DFT results

[r2SCAN] Zn3Al2S6 (R3): average volume per atom = 21 Å3/atom
[r2SCAN] Sn2Ca5As6 (Pbam): average volume per atom = 26 Å3/atom
[revTPSS] Ga2CuTa (P4/mmm): average volume per atom = 14 Å3/atom
[r²SCAN+rVV10] Sr4GeSiS8 (Pmc2_1): average volume per atom = 24 Å3/atom
[r2SCAN] Mo2Pr3N6 (I4/mmm): average volume per atom = 14 Å3/atom
[r2SCAN] WVTa (Imma): average volume per atom = 16 Å3/atom
[r2SCAN] Co2CaSi3 (Cmcm): average volume per atom = 14 Å3/atom
[PBEsol] Ti5Te (C2/m): average volume per atom = 17 Å3/atom